r2SCAN-D4/SMD//B3LYP-D4 run on Si–Ge bond cleavage in Si(GeH3)3-GeH3 (a cluster model of SiGe) by NH2O⁻ in aqueous solution, explicit solvation by 3 further H2O, 1 mol dm⁻³ etchant, by an associative mechanism (remark: this method missed its lab check; ωB97M-V's barriers for Ge and SiGe are far above those from measured etch rates) finished: Gibbs energy barrier at 25 °C (largest rise from the reactants or any minimum reached first) = 70.4 kJ/mol, log10 of the Eyring rate per bond in s⁻¹ (25 °C, 1 mol/L of etchant) = 0.5
r2SCAN-D4/SMD//B3LYP-D4 run on NH3-assisted Si-N hydrolysis step in aqueous etching of SiCN (modeled by the Si(CH3)(NH2)2-NHSiH3 cluster), explicit solvation by 3 further H2O, 1 mol dm⁻³ etchant, by an associative mechanism (remark: this method missed its lab check; ωB97M-V's Si-N barriers are far below those from measured etch rates) finished: Gibbs energy barrier at 25 °C (largest rise from the reactants or any minimum reached first) = 64.3 kJ/mol, log10 of the Eyring rate per bond in s⁻¹ (25 °C, 1 mol/L of etchant) = 1.5
ωB97M-V/C-PCM//B3LYP-D4 run on cleavage by aqueous HF of the Mo–N bond in a MoO2(OH)-NHMoO2OH cluster modeling the oxidized surface of molybdenum nitride, 3 additional explicit H₂O, etchant at 1 mol L⁻¹, path starting with binding of the new group at the metal center (remark: this method missed its lab check; the metal has fewer neighbors than in many solids, so may react far more easily than its film; the metal may hold too few waters; ωB97M-V's barriers on metals are below measured ones; forms with a further bridge, which can be much lower, were left out) finished: Gibbs energy barrier at 25 °C (largest rise from the reactants or any minimum reached first) = 18.4 kJ/mol, log10 of the Eyring rate per bond in s⁻¹ (25 °C, 1 mol/L of etchant) = 9.6
ωB97M-V/SMD//B3LYP-D4 run on aqueous-phase Si–Si bond scission by water (aided by H3PO4) in the Si(SiH3)2F-SiH3 cluster model of Si, 3 additional explicit waters, etchant concentration 1 mol/L, associative mechanism, alternative to the lowest-energy path located (remark: this method missed its lab check) finished: Gibbs energy barrier at 25 °C (largest rise from the reactants or any minimum reached first) = 118.8 kJ/mol
r2SCAN-D4/SMD//B3LYP-D4 run on H3PO4-induced splitting of Cd(OH)(H2O)2-TeH (CdTe model cluster) at its Cd–Te bond under aqueous conditions, 3 additional explicit H₂O, etchant at 1 mol L⁻¹, path starting with binding of the new group at the metal center (remark: this method missed its lab check; the metal has fewer neighbors than in many solids, so may react far more easily than its film; the metal may hold too few waters; ωB97M-V's barriers on metals are below measured ones) finished: Gibbs energy barrier at 25 °C (largest rise from the reactants or any minimum reached first) = 59.3 kJ/mol, log10 of the Eyring rate per bond in s⁻¹ (25 °C, 1 mol/L of etchant) = 2.4
ωB97M-V/C-PCM//B3LYP-D4 run on the aqueous cleavage of the Si-O bond of Si(OH)3-OSiH3 (a cluster model of SiO2) by acid hydrolysis with H3O⁺, 4 further explicit waters, etchant at 1 mol/L, an alternative to the lowest path found, associative path (remark: this method missed its lab check; probably too high, as the hydronium must stay beside the bond) finished: Gibbs energy barrier at 25 °C (largest rise from the reactants or any minimum reached first) = 92.8 kJ/mol
LC-ωPBE-D3(BJ)/SMD//B3LYP-D4 run on Si–O bond cleavage in Si(OSiH3)3-OSiH3 (SiO2 cluster model) by HF2⁻ and NH4⁺ in aqueous solution, associative alternative to the most favorable pathway found, 1 M etchant as a preformed complex, 3 added explicit waters (remark: this method missed its lab check) finished: Gibbs energy barrier at 25 °C (largest rise from the reactants or any minimum reached first) = 60.8 kJ/mol
ωB97M-V/SMD//B3LYP-D4 run on aqueous oxidation of the Si-B bond of SiH2(OH)-BH3⁻ (a cluster model of boron-doped silicon) by H2O2, 3 additional explicit water molecules, 1 M etchant, stepwise oxidation, alternative to the lowest pathway found (remark: this method missed its lab check) finished: Gibbs energy barrier at 25 °C (largest rise from the reactants or any minimum reached first) = 149.6 kJ/mol
ωB97M-V/SMD//B3LYP-D4 run on the aqueous cleavage of the Zr-N bond of Zr(OH)3-NHZr(OH)3 (a cluster model of the oxidised surface of a nitride of Zr) by HF with H3O⁺, 3 further explicit waters, etchant at 1 mol/L, its parts already together, a path on which the metal first binds the new group (remark: this method missed its lab check; the metal has fewer neighbors than in many solids, so may react far more easily than its film; the metal may hold too few waters; ωB97M-V's barriers on metals are below measured ones; forms with a further bridge, which can be much lower, were left out) finished: Gibbs energy barrier at 25 °C (largest rise from the reactants or any minimum reached first) = 51.8 kJ/mol, log10 of the Eyring rate per bond in s⁻¹ (25 °C, 1 mol/L of preassociated etchant) = 3.7
PBE0-D3(BJ)/SMD//B3LYP-D4 run on the aqueous cleavage of the Si-N bond of SiF3-NHSi(CH3)3 (a cluster model of SiCN) by HF with H3O⁺, 3 further explicit waters, etchant at 1 mol/L, its parts already together, associative path (remark: this method missed its lab check; another path, with a much lower barrier, may be taken instead; ωB97M-V's Si-N barriers are far below those from measured etch rates) finished: Gibbs energy barrier at 25 °C (largest rise from the reactants or any minimum reached first, even off the path) = 65.0 kJ/mol, log10 of the Eyring rate per bond in s⁻¹ (25 °C, 1 mol/L of preassociated etchant) = 1.4
ωB97M-V/C-PCM//B3LYP-D4 run on Ge(GeH3)2(OH)-GeH3 as a germanium cluster model, Ge-Ge bond oxidized by H2O2(aq) with HF(aq), multi-step oxidation pathway, 3 extra explicit waters, 1 mol L⁻¹ pre-associated etchant (remark: this method missed its lab check; ωB97M-V's barriers for Ge and SiGe are far above those from measured etch rates) finished: Gibbs energy barrier at 25 °C (largest rise from the reactants or any minimum reached first) = 148.8 kJ/mol, log10 of the Eyring rate per bond in s⁻¹ (25 °C, 1 mol/L of preassociated etchant) = -13.3
LC-ωPBE-D3(BJ)/SMD//B3LYP-D4 run on aqueous cleavage of the Hf-O bond of Hf(OH)3-OY(OH)2(H2O) (a cluster model of doped or mixed HfO2) by acid hydrolysis with H3O⁺, 1 M etchant, +3 explicit H2O, hydrolytic cleavage (remark: this method missed its lab check; the metal has fewer neighbors than in many solids, so may react far more easily than its film; the metal may hold too few waters; ωB97M-V's barriers on metals are below measured ones; forms with a further bridge, which can be much lower, were left out) finished: Gibbs energy barrier at 25 °C (largest rise from the reactants or any minimum reached first) = 48.5 kJ/mol, log10 of the Eyring rate per bond in s⁻¹ (25 °C, 1 mol/L of etchant) = 4.3
ωB97M-V/C-PCM//B3LYP-D4 run on the aqueous cleavage of the Si-O bond of Si(OSiH3)(OH)2-OSiH3 (a cluster model of SiO2) by H3PO4, 2 further explicit waters, etchant at 1 mol/L, associative path (remark: this method missed its lab check) finished: Gibbs energy barrier at 25 °C (largest rise from the reactants or any minimum reached first) = 69.9 kJ/mol, log10 of the Eyring rate per bond in s⁻¹ (25 °C, 1 mol/L of etchant) = 0.5
ωB97M-V/SMD//B3LYP-D4 run on aqueous H2SO5 oxidation of the Si–H bond in the SiGe model cluster SiH(GeH3)2–H, extra explicit H2O: 3, etchant: 1 M and preassociated, oxidation: single-step (remark: this method missed its lab check; B3LYP-D4 and ωB97M-V disagree, so the saddle may be misplaced; probably too high, as this functional overestimates saddles with a long O-O bond) finished: Gibbs energy barrier at 25 °C (largest rise from the reactants or any minimum reached first) = 139.3 kJ/mol, log10 of the Eyring rate per bond in s⁻¹ (25 °C, 1 mol/L of preassociated etchant) = -11.6
ωB97M-V/SMD//B3LYP-D4 run on Si–C cleavage reaction Si(OH)F2–CH3 + 2 HF in water (cluster model of low-k OSG), explicit solvation +3 H2O, 1 M etchant, components pre-bound, second alternative to the lowest path located, associative (addition first) (remark: this method missed its lab check) finished: Gibbs energy barrier at 25 °C (largest rise from the reactants or any minimum reached first) = 149.1 kJ/mol
PBE0-D3(BJ)/SMD//B3LYP-D4 run on hydrolytic scission of the Si–O linkage of Si(NH2)(OH)2-OSiH3, a molecular model of silicon oxynitride, facilitated by NH3 in aqueous medium, explicit solvation by 3 further H2O, 1 mol dm⁻³ etchant, by an associative mechanism (remark: this method missed its lab check; probably overstates the barrier, as another protonated group would leave first) finished: Gibbs energy barrier at 25 °C (largest rise from the reactants or any minimum reached first, even off the path) = 55.7 kJ/mol, log10 of the Eyring rate per bond in s⁻¹ (25 °C, 1 mol/L of etchant) = 3.0